When MgCuZn₂Se₄ (space group I-42m) is calculated with BEEF-vdW, the formation enthalpy is -0.7 eV atom⁻¹.